DFT-r2SCAN gives the tetragonal LaRhGe3(100) surface [I4mm] (d_slab = 8.9 Å) (remark: doubtful) a density of states within about 0.2 eV of the Fermi level of 0.434 states/eV per atom.
DFT-PBE predicts that a (10-10) film of Sc2VN3 (about 8 Å thick ({211} on the underlying cubic axes), with In for the outermost Sc) has a density of states within about 0.2 eV of the Fermi level of 0.318 states/eV per atom, a spin polarisation near the Fermi level of 16.01 % and a largest spin moment on one atom of 0.846 μB.
DFT-PBEsol gives orthorhombic AuCuSn2 [Pnnm] a density of states within about 0.2 eV of the Fermi level of 0.338 states/eV per atom.
DFT-PBEsol gives the inverse Heusler Fe2NiSi(110) surface (d_slab = 3.9 Å) a density of states within about 0.2 eV of the Fermi level of 0.790 states/eV per atom, a spin polarisation near the Fermi level of -22.97 % and a largest spin moment on one atom of 2.785 μB.
DFT-PBE gives the (111) surface of Fe [Fm-3m] (9.8 Å film) (remark: doubtful) a density of states within about 0.2 eV of the Fermi level of 1.790 states/eV per atom.
PW91 gives the (100) face of güggenite (MgCu2O3) (d_slab = 4.1 Å) a density of states within about 0.2 eV of the Fermi level of 0.442 states/eV per atom, a spin polarisation near the Fermi level of 14.06 % and a largest spin moment on one atom of 0.389 μB.
RPBE predicts that HfTiSi4 [Amm2] has a density of states within about 0.2 eV of the Fermi level of 0.225 states/eV per atom.
DFT-r2SCAN predicts that a (100) film of Ru2GeSi (about 10 Å thick, with Pb for the outermost Ge) has a density of states within about 0.2 eV of the Fermi level of 0.750 states/eV per atom.
DFT-r2SCAN gives a (100) film of MnP (about 10 Å thick, with As for the outermost P) a density of states within about 0.2 eV of the Fermi level of 0.408 states/eV per atom, a spin polarisation near the Fermi level of -37.17 % and a largest spin moment on one atom of 2.857 μB.
DFT-PBEsol predicts that a (100) surface slab of VO2 (vanadium(IV) oxide) (~11 Å thick) has a density of states within about 0.2 eV of the Fermi level of 0.470 states/eV per atom, a spin polarisation near the Fermi level of 82.65 % and a largest spin moment on one atom of 1.240 μB.
DFT-PBE predicts that a (10-10) surface slab of NiCu2Al3 (film thickness ~7 Å, {211}-oriented with respect to the parent cubic axes) has a density of states within about 0.2 eV of the Fermi level of 0.401 states/eV per atom.
DFT (LDA) gives the L12 MnNi3(111) surface [Pm-3m] (d_slab = 4.0 Å) a density of states within about 0.2 eV of the Fermi level of 1.354 states/eV per atom, a spin polarisation near the Fermi level of -36.55 % and a largest spin moment on one atom of 3.594 μB.
DFT-PBEsol gives tetragonal CaCoNiAs2 [I-4m2] a density of states within about 0.2 eV of the Fermi level of 0.779 states/eV per atom, a spin polarisation near the Fermi level of -31.95 % and a largest spin moment on one atom of 0.621 μB.
DFT-PBE predicts that the (001) surface of rock-salt ScSb [Fm-3m] (5.9 Å film) (remark: doubtful) has a density of states within about 0.2 eV of the Fermi level of 0.139 states/eV per atom.
PW91 predicts that a (010) surface slab of CoNiSi2 (roughly 12 angstroms thick, using the ordered phase's crystallographic axes, outermost cobalt atoms replaced by platinum) has a density of states within about 0.2 eV of the Fermi level of 0.406 states/eV per atom.
DFT-PBEsol predicts that the hexagonal CuBi(10-10) surface [P6_3/mmc] (d_slab = 3.8 Å) has a density of states within about 0.2 eV of the Fermi level of 0.209 states/eV per atom.
DFT (LDA) predicts that the tetragonal HfTi2N2O(110) surface [I4mm] (d_slab = 6.5 Å) has a density of states within about 0.2 eV of the Fermi level of 0.524 states/eV per atom.
DFT (LDA) predicts that a (100) surface slab of In (indium metal) (thickness ≈ 8 Å, Al substituted for the outermost In) (remark: doubtful) has a density of states within about 0.2 eV of the Fermi level of 0.482 states/eV per atom.
revPBE predicts that the C49 titanium disilicide(001) surface (d_slab = 7.1 Å) has a density of states within about 0.2 eV of the Fermi level of 0.458 states/eV per atom.
DFT (LDA) gives hexagonal TiCu [P-6m2] a density of states within about 0.2 eV of the Fermi level of 1.075 states/eV per atom and a mean Fermi velocity of 2.914 10⁵ m/s.
DFT-PBE gives the (001) surface of IrPd2NiGe2 [P-4m2] (6.4 Å film) a density of states within about 0.2 eV of the Fermi level of 0.707 states/eV per atom.
DFT-PBE gives the L12 NbCo3(111) surface [Pm-3m] (d_slab = 6.2 Å) a density of states within about 0.2 eV of the Fermi level of 1.735 states/eV per atom.
DFT-PBE gives the trigonal WSiC2(11-20) surface [P3m1] (d_slab = 7.8 Å) a density of states within about 0.2 eV of the Fermi level of 0.380 states/eV per atom.
DFT-PBE predicts that the C40 niobium disilicide(0001) surface [P6_422] (d_slab = 8.8 Å) has a density of states within about 0.2 eV of the Fermi level of 0.769 states/eV per atom.
DFT-PBEsol gives a (100) surface slab of Ti2Mo3 (slab thickness ca. 13 Å, Miller indices {211} in the underlying cubic lattice, Nb substitution at the outermost Ti positions) (remark: doubtful) a density of states within about 0.2 eV of the Fermi level of 0.819 states/eV per atom.
DFT-PBEsol predicts that the AlB2-type yttrium diboride(11-20) surface (d_slab = 11.5 Å) has a density of states within about 0.2 eV of the Fermi level of 0.376 states/eV per atom.
PW91 gives D0c Pt3Al a density of states within about 0.2 eV of the Fermi level of 0.492 states/eV per atom.
revPBE+D3(BJ) gives the monoclinic Li2Au5(100) surface [C2/m] (d_slab = 14.0 Å) a density of states within about 0.2 eV of the Fermi level of 0.277 states/eV per atom.
DFT-r2SCAN predicts that the tetragonal TaNbRu2(110) surface [P4/mmm] (d_slab = 6.5 Å) has a density of states within about 0.2 eV of the Fermi level of 0.835 states/eV per atom.
DFT-PBEsol gives the orthorhombic ScTaPt2(010) surface [Amm2] (d_slab = 8.7 Å) a density of states within about 0.2 eV of the Fermi level of 0.452 states/eV per atom.
SCC-DFTB (tight binding) gives hcp Ag [P63/mmc] a density of states within about 0.2 eV of the Fermi level of 0.354 states/eV per atom and a mean Fermi velocity of 10.75 10⁵ m/s.
DFT-PBEsol predicts that the tetragonal ZrNi4As2(001) surface [P4_2/mnm] (d_slab = 3.7 Å) has a density of states within about 0.2 eV of the Fermi level of 1.012 states/eV per atom.